Simulation summary

hydroxylated hexagonal (wurtzite) ZnO(10-10) with terminal OH at 3.0, bridging OH at 3.0 and H2O at 3.0 per nm², In atom (in C2H6In; bonded to 2 C, and to 2 O of the surface) of the adsorbed product of the step O-H* + InMe3 → O-InMe2* + CH4, areal coverage of 0.75 per square nanometer; PBEsol ΔSCF on r2SCAN+rVV10 geometries (remark: not checked against measurements; the product may have lower forms); In 3d5/2 core-level shift vs. In bonded to 3 C in gas-phase TMIn: -1.21 eV
gaseous RhOCl, name: chlorooxorhodium; binary-encounter-Bethe (BEB) theory on Hartree-Fock orbitals with an ωB97M-V threshold (remark: not checked against measurements; its ionization threshold is unsure); total electron-impact ionization cross section Q_ion(12 eV): 0.208 Å²; total electron-impact ionization cross section Q_ion(15 eV): 1.13 Å²
amorphous In-Ga-Zn-O (In:Ga:Zn = 1:2:1), Zn atom (bonded to 4 O; to 5 O without the defect; 1.99 Å from the defect) at an O vacancy with two H 2.2 and 4.7 Å away (charge +2; as one H on metal and a hydroxyl; the missing O was bonded to 2 In, 1 Ga and 1 Zn; the metals nearest to the vacant site are Zn at 2.0 Å, Ga at 2.1 Å, In at 2.5 Å, In at 2.9 Å and Ga at 3.2 Å); HSE06 on r2SCAN geometries (remark: such values missed their lab check; a learned potential made the glass); ⁶⁷Zn quadrupole coupling constant (C_Q): -14.9 MHz
uncovered (0001) face of alpha-phase Al2O3, reaction Si2Cl6 → SiCl3* + SiCl3* (dissociative adsorption; SiCl3 = trichlorosilyl), periodic surface cell, 1.37 nm²; HSE06-D3(BJ)//r2SCAN+rVV10 (remark: not checked against measurements); binding energy before reaction (negative if bound): -1.30 eV; reaction energy ΔE, separated reactants → product: -2.62 eV
initial intermediate of water attack on the Si-O bond in Si(OH)F2-OSiH3, a cluster model for SiO2, in aqueous solution, 1 further explicit water, in pure water, associative path; at this point: adduct; ωB97M-V/SMD//B3LYP-D4; Wiberg bond order between the central Si and the leaving O: 0.70; net atomic charge of the silicon centre from intrinsic atomic orbitals: 1.98 e; net atomic charge of the leaving O from IAO population analysis: -1.03 e
rhombohedral LaAlO3, defect pair of a missing La atom and substitutional N on the O site, ground-state structure at each charge state q; hybrid DFT (HSE06) (remark: rough, as the host's stress is far from linear; the supercell may bias an open shell's anisotropy; its two charges lie on unlike sites or axes; it may have changed its form; not checked against measurements); ε(+2/+1) − E_VBM for the lowest-energy orientation under [100] uniaxial stress at +1% strain: 1.409 eV
reaction Rh(C2H4)2(acac)* → Rh(CH3C(O)CHC(CH2)O)(C2H4)2* + H* on Rh(211) precovered with 5.6 CH3 per nm², 1.78 nm² cell, acac: acetylacetonate; RPBE//rev-vdW-DF2 (remark: the reactant is unbound in this method, so this means little); E_a from the adsorbed reactant: 1.03 eV
HfF4 (100), ligand transfer F* + Ga(CH3)3 → CH3* + GaF(CH3)2, which hands CH3 to a top Hf atom (originally bonded to 6 F), 1.52 nm^2 surface supercell; transition-state theory on RPBE//r2SCAN+rVV10 (remark: r2SCAN+rVV10 missed its lab check on barriers; a lower path may exist; the products lie above the transition state); log10 of the rate in s⁻¹ at which a free site reacts over the barrier with the gas at 1 Torr, 250 °C: -5.8; log10 of the rate in s⁻¹ at which a free site reacts over the barrier with the gas at 1 Torr, 350 °C: -5.0